Calculated properties

According to ωB97M-V/SMD//B3LYP-D4 with no outer waters, Ti(C4H5O6)(OH)2(H2O)2⁺ (aq) (distorted octahedral, singlet, ligand bound by 1 alcohol O and 1 alcohol OH, protonated at carboxyl O ×2 and coordinated alcohol O; ligand, in any protonation state: L-tartrate) has a WBI for Ti–O (ligand alcohol donor) of 0.87, a Wiberg bond index between Ti and the ligand's alcohol OH of 0.21, a WBI_min(Ti–OH) of 1.06, a greatest Wiberg bond index from Ti to a hydroxido ligand of 1.07, a smallest Ti–O(water) Wiberg bond index (WBI) of 0.30 and a highest Wiberg bond index (WBI) between Ti and a coordinated water molecule of 0.34.
According to PBEsol ΔSCF on r2SCAN geometries, the Ge–vacancy complex (Ge_Si–V_N) in beta-silicon nitride (space group P63/m) (charge +3, on the N site with 3 Si at 1.73 Å, atom: N with 1 Ge at 1.75 Å and 2 Si at 1.76 Å, 1.8 Å from the defect) (remark: such values missed their lab check) has a ΔEB(N 1s) relative to the same site in the perfect lattice of 2.09 eV and a N 1s core-level shift with respect to the site-averaged pristine bulk value of 2.19 eV.